Simulation summary

Compound & Space group & Case & Functional & Remark & Result & experiment \\
\hline
rock-salt zirconium nitride(001) & Fm3̄m & 11.4 Å thick film & WC & - & density of electronic states g(E) within roughly 0.2 eV on either side of the Fermi level 0.339 states/eV per atom & - \\
Ag₂KSbS₄ & I4̄2m & - & DFT-HSE06 & - & calculated energy of the lowest unoccupied state relative to the highest occupied state 1.636 eV & - \\
TiSn2S6 & C2/m & sheet, 1 layer & DFT (LDA) & - & conduction band minimum below the vacuum level 6.08 eV & - \\
Zr3Ge3N8 & R3 & neutral N vacancy (next to 1 Ge), 28-atom cell, from the pure elements & DFT-PBE & doubtful: it includes the strain energy of another functional's geometry & defect formation energy 1.75 eV & - \\
epsilon-dititanium nitride & P4₂/mnm & - & WC & - & density of electronic states g(E) within roughly 0.2 eV on either side of the Fermi level 0.496 states/eV per atom & - \\
InYN₂(110) & P4/mmm & 7.2 Å thick film & DFT-PBEsol & doubtful & density of electronic states g(E) within roughly 0.2 eV on either side of the Fermi level 0.081 states/eV per atom & - \\
B2 TiRu(110) & - & 12.9 Å thick film & DFT-r2SCAN & - & calculated E_gap 0.00 eV & bulk TiRu (B2, Pm-3m): band gap 0 eV (a metal, no gap) \\
hafnium germanate (HfGeO₄) & Cmmm & (100) surface, 6.5 Å thick film & HSE06@PBE & - & conduction band minimum below the vacuum level 5.95 eV & - \\
TiHfGe₂O₈ & Pm & - & DFT-PBEsol & - & crystal density 4.054 g/cm^3; average distance from each atom to its closest neighbor 1.825 Å; unit-cell parameter a 6.040 Å; cell length b 3.785 Å; cell length c 8.950 Å; cell angle beta (conventional cell) 90.04 degrees & - \\
PdWO4 & Cmmm & - & rev-vdW-DF2 & - & unit-cell parameter a 6.551 Å; cell length b 7.768 Å; cell length c 2.985 Å; crystal density 7.744 g/cm^3; average distance from each atom to its closest neighbor 1.950 Å; average layer spacing d_avg 3.884 Å & - \\
barium hexafluorogermanate (BaGeF₆) & R3̄m & +1.6% biaxial strain in the (0001) plane & r²SCAN+D3(BJ) & - & calculated largest eigenvalue gap in the neighborhood of the Fermi level 6.374 eV; calculated energy of the lowest unoccupied state relative to the highest occupied state 6.374 eV & - \\
lithium sodium carbonate (NaLiCO₃) & C2/m & - & DFT-r2SCAN & doubtful & harmonic mean of the directional hole effective masses 2.448 m₀ & - \\